Crystal & Space group & System & Method & Remark & Result \\
\hline
low quartz (SiO2) & - & C at the O position (C_O), net spin 1 μB at charge +1 and 2 μB at charge 0, in a metastable form at charge 0 & hybrid DFT (HSE06) & one charge is never the lowest (negative U); one vibration describes it poorly; from an extrapolated curve; such barriers missed their lab check, and real ones can be far lower & classical capture barrier from the configuration-coordinate curves (electron capture at charge +1) 0.00 eV; Marcus capture barrier (electron capture at charge +1) 0.01 eV; Marcus capture barrier (hole capture at charge 0) 0.51 eV \\
Al at the coincidence interface of Rh(111) with O-terminated α-quartz SiO2(0001) & - & substituting on the most compressed Rh site, one solute atom per 0.81 nm², matched at 13:4 surface cells, rotated by 13.9°, SiO2 strained by -1.5% and -1.5% & DFT (r2SCAN) & not checked against measurements; an idealized interface, with no sites tried inside the SiO2; a lower, rearranged form isn't counted & segregation energy from a substitutional site in bulk Rh (negative if bound) -1.38 eV \\
CH2C(CH2)N dissociation into CH2CN and CH2 on the Ni-terminated (100) surface of δ-Ni2Si (lattice axes b < a < c) & - & - & optB88-vdW//rev-vdW-DF2 & not checked against measurements & reaction energy (each species adsorbed separately) 0.43 eV \\
AlN(0001) with 3/4 ML NH2 and 1/4 ML NH3 on the top-layer Al atoms & - & reaction N-H* + Mo(NtBu)2(NMe2)2 → N-Mo(NtBu)2(NMe2)* + HNMe2 (Mo(NtBu)2(NMe2)2 = bis(tert-butylimido)bis(dimethylamido)molybdenum), 1.00 nm² cell & ωB97M-V//r2SCAN+rVV10 & r2SCAN+rVV10 missed its lab check on barriers; a lower path may exist; the polar slab has an unscreened field & transition-state energy (relative to the separated reactants) 0.17 eV \\
a-SiO2 with OH:Si = 1:6 (Si36O75H6 cell) & - & reaction Si-OH + NH3 → Si-NH2 + H2O of one molecule with one Si-OH bond, at one 1.61 Å bond picked as typical, with the attacked Si bonded to 4 O, and the leaving O to 1 H and 1 Si at an angle of 123° to the bond & rev-vdW-DF2 on r2SCAN+rVV10 geometries & barely checked against measurements; the glass is a bond-switching model; probably about 0.2 eV too low, to judge by coupled cluster on molecules & transition-state energy (relative to the free gas and the empty glass) 1.21 eV; activation barrier (from the molecule's lowest state beside the bond) 1.66 eV \\
aqueous cleavage of the Si-O bond of Si(OSiH3)2(SiH3)-OSiH3 (a cluster model of silicon's native oxide) by F⁻ & - & 3 further explicit waters, etchant at 1 mol/L, associative path & PBE0-D3(BJ)/SMD//B3LYP-D4 & this method missed its lab check; in ωB97M-V/SMD it lies below a neighboring minimum, so is no barrier from that side & Gibbs energy of the first transition state relative to the separated reactants (Si-F forms, 25 °C) 46.1 kJ/mol \\
fluorinated α-Al2O3 (0001) surface with an F coverage of 15.3 nm⁻² & - & ligand transfer F* + Hacac → acac* + HF, which hands acac to a top Al atom (originally bonded to 3 O and 3 F), 1.37 nm² cell & rev-vdW-DF2//r2SCAN+rVV10 & not checked against measurements; a surface atom is also pulled from its site; the product has a lower form & reaction energy (from the separated reactants to the separated products) 2.28 eV; desorption energy of the gaseous product 0.78 eV \\
AlH2Cp adsorbed on Al/Ni-terminated NiAl(110) & - & - & rev-vdW-DF2 & this method missed its lab check; some starts fell apart, so it may be short-lived & formation energy (against AlH2Cp(g)) -2.07 eV; formation energy (against Al(s), CH4(g) and H2(g)) 4.51 eV \\
gaseous Mg(EtCp)2 & - & name: bis(ethylcyclopentadienyl)magnesium & r2SCAN-D4//ωB97X-D3(BJ) & not checked against measurements & vertical ionization energy 7.32 eV; adiabatic ionization energy 7.24 eV \\
low-density a-InGaZnO4 (ρ = 5.24 g/cm³) & - & 9 O atoms (those within 4 Å of the defect) at interstitial H (charge -1; as H on metal; nearest metals Zn at 1.6 Å, Zn at 1.7 Å, In at 3.3 Å, Zn at 3.4 Å and Zn at 3.4 Å) & DFT (r2SCAN) & not checked against measurements; a learned potential made the glass; usually not the lowest form at this charge; without the cell's charged background, about 0.2 eV higher per unit of positive charge & mean initial-state O 1s binding-energy shift (relative to the same atoms without the defect) -0.11 eV \\
anatase-type TiO2 containing 1 oxygen vacancy and 2 Ti-site Ga for every 8 formula units & - & lowest arrangement found, stress-free & HSE06 on r2SCAN+rVV10 geometries & the same calculation in r2SCAN+rVV10 missed its lab check; the anatase cell is probably only metastable; these methods wrongly put other TiO2 phases below rutile & energy relative to the rutile phase -104.9 meV per formula unit \\
Si0.5Ge0.5(100)-2×1 capped with one Cl per dimer atom & - & etch step (*Si)GeCl3 → *SiCl + GeCl2(g) (GeCl2 leaving; once the site has reacted with 2 Cl2), at a site where one Ge atom starts bonded to Cl at 2.17, Cl at 2.17, Cl at 2.17, Si at 2.52 Å, 1.22 nm² cell & r2SCAN+rVV10 & includes the strain of a crowded layer; one random arrangement of the alloy & zero-point correction to the activation barrier (from an intermediate) -0.02 eV; zero-point correction to the reaction energy (to the separated products) -0.03 eV \\
aqueous half-reaction [Cu(C5H5N)(H2O)4]²⁺ + e⁻ ⇌ [Cu(C5H5N)(H2O)2]⁺ + 2 H2O & - & ligand, in any protonation state: pyridine & ωB97M-V/SMD//B3LYP-D4 with no outer waters and a literature proton hydration energy & this method missed its lab check; the method's mean absolute error on like measurements is 0.49 V & standard reduction potential vs SHE 0.81 V \\
Lu-doped wurtzite Al0.75Sc0.25N with Lu on 2.08% of cation sites & - & stress-free, one quasi-random Al35Sc12LuN48 cell & r2SCAN+rVV10 & - & volume per cation site 22.66 Å³; c/a ratio 1.551; mean internal parameter u 0.3912 \\
C54 TiSi2(001) / 4 atomic planes of hcp Ti(0001) / C54 TiSi2(001) junction & - & listed from the bottom up, matched at 7:19:7 surface cells, strained by up to 1.2%, each crystal's close-packed rows turned from the last one's by 11° then 11°, with a the shortest axis and c the longest & DFT (r2SCAN) & an idealized interface; a lower structure may exist & interlayer spacing (between the lower TiSi2 and the Ti) 2.15 Å; shortest Si-Ti distance (between the lower TiSi2 and the Ti) 2.49 Å; shortest Ti-Ti distance (between the lower TiSi2 and the Ti) 2.62 Å \\
product complex of the gas-phase reaction Si(CH3)3(OCH3) + Si(NH2)4 → Si(CH3)3(NHSi(NH2)3) + CH3OH & - & singlet; second reactant: a molecular model of an amino group; surface modeled: silicon nitride & PBE0-D3(BJ)//ωB97X-D3(BJ) & not checked against measurements & enthalpy at 298 K relative to the separated reactants -0.7 kJ/mol \\
amorphous multicomponent oxide with In, Ga and Zn cations in a mole ratio of 1:2:1 & - & In atom (bonded to 5 O and 1 H; to 5 O without the defect; 1.84 Å from the defect) at an O vacancy holding one H (charge +1; as H on metal; the missing O was bonded to 1 In and 2 Ga; nearest metals Ga at 1.8 Å, In at 1.9 Å, Ga at 2.2 Å, Ga at 3.6 Å and Ga at 3.7 Å) & HSE06 on r2SCAN geometries & such values missed their lab check, which had only other elements; a learned potential made the glass; includes a lasting rearrangement of the glass & quadrupole coupling C_Q of ¹¹⁵In -214 MHz \\
BPSG (Si28B6P4O75 model, Si:B:P = 14:3:2) & - & reaction P-O + H2O → P-OH + H-O of one molecule with one P-O bond, at one 1.56 Å bond picked as typical, with the attacked P bonded to 4 O, and the leaving O to 1 P and 1 Si at an angle of 151° to the bond & r2SCAN+rVV10 & not checked against measurements; the glass is a bond-switching model; other bonds change too & energy of the molecule beside the bond before it reacts (relative to the free gas and the empty glass) -0.98 eV \\
MoSi2(110) surface step SiHCl(a) → SiH(a) + Cl(a) (tetragonal phase, Mo/Si-terminated) & - & - & optB88-vdW//rev-vdW-DF2 & the same calculation in rev-vdW-DF2 missed its lab check & activation barrier from the adsorbed reactant 0.06 eV \\
aqueous cleavage of the Sn-O bond of Sn(CH3)(OH)2-OSn(OH)2CH3 (a cluster model of a tin-oxo resist) by OH⁻ & - & 3 further explicit waters, etchant at 1 mol/L, hydrolysis & LC-ωPBE-D3(BJ)/SMD//B3LYP-D4 & this method missed its lab check; includes the metal's uptake of water; the metal may hold too few waters; forms with a further bridge, which can be much lower, were left out & Gibbs energy of the reactant complex relative to the separated reactants (25 °C) -51.6 kJ/mol; Gibbs energy of the product complex relative to the separated reactants (25 °C) -28.8 kJ/mol \\
H interstitial near the interface of fully strained Al0.25Ga0.75N on GaN(0001) & - & 2.7 Å into the GaN from interface 1, the Ga face, (0001), of GaN against Al0.25Ga0.75N, bonded to 1 Ga + 1 N at charge +1, bonded to 3 Ga at charge -1 & hybrid DFT (HSE06) & one site in one model; shallow levels aren't counted & stable charge with the Fermi level at the VBM of GaN 1 e; stable charge with the Fermi level at the CBM of GaN -1 e \\
TiO2 in the anatase structure with Ti-site substitution of 3 Si per 8 f.u. & - & one quasi-random cell, stress-free, space group P2, the ideal anatase cell's axes a ≤ b, single domain at 0 K and fixed strain & DFT-LDA & the same calculation in r2SCAN+rVV10 missed its lab check & lowest principal static permittivity 19.8; middle principal static permittivity 22.7; highest principal static permittivity 29.5 \\
C & Fd-3m & B on C's site, neutral, 1 unpaired electron, 1e20 defects/cm³ & PBEsol (partly with r2SCAN force constants) + T-matrix and Boltzmann transport & the same calculation in r2SCAN missed its lab check; leaves out scattering by the defect's spin or reorientation; the change in the bonds probably reaches beyond the atoms calculated; rough, as its electronic state depends on the k-points; the force constants are rough; sensitive to a small gap between the defect's levels & mean phonon-defect scattering rate from the mass change alone (4 THz) 0.00045 ns⁻¹; mean phonon-defect scattering rate from the mass change alone (6 THz) 0.0023 ns⁻¹; mean phonon-defect scattering rate from the mass change alone (8 THz) 0.0079 ns⁻¹; mean phonon-defect scattering rate from the mass change alone (12 THz) 0.048 ns⁻¹; mean phonon-defect scattering rate from the mass change alone (16 THz) 0.25 ns⁻¹; mean phonon-defect scattering rate from the mass change alone (24 THz) 0.94 ns⁻¹ \\
W(110) (clean surface) & - & reaction [C4H10O3P]* + MoCl5 → Cl* + [C4H10O3P]MoCl4* at a full inhibitor layer of butylphosphonic acid (bound by BuPO3H2 → PC4H10O3* + ½ H2; 5.4 per nm²), less one molecule per cell,, 1.48 nm² cell, gas at 10 Pa & transition-state theory on optB88-vdW//r2SCAN+rVV10 & not checked against measurements; from a constrained structure, not a true saddle; the adsorbed precursor is ionized, so this holds only at about one per cell; the product can fall back, so it assumes a further step that takes 1 s; the reference layer relaxed to a lower form; the top may be a constrained point on the way into the layer; with estimated vibrations & log10 of the net rate per site in s⁻¹, ignoring competing reactions (250 °C) 1.0; log10 of the net rate per site in s⁻¹, ignoring competing reactions (400 °C) 0.4; log10 of the net rate per site in s⁻¹, ignoring competing reactions (550 °C) 0.0 \\
hexagonal Laves phase ReBe2 & - & r2SCAN structure & LAK + Boltzmann transport with a constant mean free path & the same calculation in r2SCAN missed its lab check & ordinary weak-field Hall coefficient at 295 K (negative if electron-like) (field along a) 0.444 ×10⁻¹⁰ m³/C; ordinary weak-field Hall coefficient at 295 K (negative if electron-like) (field along c) -2.52 ×10⁻¹⁰ m³/C; ordinary weak-field Hall coefficient at 295 K (negative if electron-like) (averaged over directions) -0.545 ×10⁻¹⁰ m³/C \\
free-standing Hf0.5Zr0.5O2 slab (parent phase: polar orthorhombic Pca21, orientation: (001), cation layers: 6) & - & polar axis c, Hf and Zr in alternate planes, in-plane lattice relaxed, with areas as cut, with 1 × (OH⁻ added on the positive face and H⁺ added on the negative face) per 26 Å² cell & PBEsol on r2SCAN+rVV10 geometries & not checked against measurements; sensitive to the arrangement of H & vacuum level at the polarization's positive face minus that at its negative face 0.20 eV \\
gas-phase silylation CoCp(CO)2 + SiH4 → Co(SiH3)(CO)2 + CpH & - & - & PBE0-D3(BJ) on a saddle from the learned potential OrbMol-v2 & not checked against measurements; DFT didn't confirm this saddle & transition-state electronic energy relative to the separated reactants (singlet path) 183.2 kJ/mol \\
tetragonal ordered Ge0.25Si0.75 & P-4m2, tetragonal & Rh at the Ge position (Rh_Ge), an ordered alloy & DFT (r2SCAN) & may be far off, from a poor partition & Bader charge of the Rh atom (defect charge +1) -1.35 e; Bader charge of the Rh atom (defect charge 0) -1.38 e; Bader charge of the Rh atom (defect charge -1) -1.42 e \\
decomposition of Al(CH3)3* to Al(CH3)2* + CH3* on the (111) face of Al3Sc terminated by both aluminum and scandium and carrying 16.4 Al adatoms per square nanometer & - & 1.16 nm² cell & harmonic transition-state theory on optB88-vdW//rev-vdW-DF2 & the same calculation in rev-vdW-DF2 missed its lab check on clean surfaces' barriers; the surface itself rearranges; only an estimate, as no saddle converged & log10 of the reaction probability per collision from the gas (300 °C) 0.0 \\
amorphous In-Ga-Zn oxide (In:Ga:Zn = 1:3:6) & - & O vacancy holding one H (charge 0; as H on metal; the missing O was bonded to 1 Ga and 2 Zn; nearest metals Ga at 1.7 Å, Zn at 1.8 Å, Zn at 2.2 Å, Zn at 2.6 Å and Ga at 3.2 Å) & HSE06 on r2SCAN geometries & not checked against measurements; a learned potential made the glass; this form is never the stable one in HSE06 & standard deviation of the whole ESR pattern from In, Ga and H hyperfine splittings 94.1 mT; standard deviation of the whole ESR pattern from In, Ga and H hyperfine splittings (without the nucleus that adds most) 10.4 mT; participation ratio of the spin (as a share of a cell of about 150 atoms) 0.038 \\
OH-terminated amorphous HfO2 (6.7 OH nm⁻²) & - & reaction Ru(cymene)(chd) → Ru(cymene)* + chd (Ru(cymene)(chd) = (1,3-cyclohexadiene)(p-cymene)ruthenium), 1.19 nm² cell & rev-vdW-DF2//r2SCAN+rVV10 & r2SCAN+rVV10 missed its lab check on barriers; a lower path may exist; crowded by its periodic images; one patch of a glass that a learned potential made & activation barrier (from the adsorbed state) 3.23 eV; transition-state energy (relative to the separated reactants) 2.08 eV \\
Nb7As4 & C2/m & r2SCAN structure, axes b < c < a & r2SCAN + Boltzmann transport with a constant mean free path & this method missed its lab check; a component's sign depends on the scattering that is assumed; the bands' parts of the mean Hall coefficient nearly cancel, so unequal scattering could change even its sign & ordinary weak-field Hall coefficient at 295 K (negative if electron-like) (averaged over directions) -0.683 ×10⁻¹⁰ m³/C \\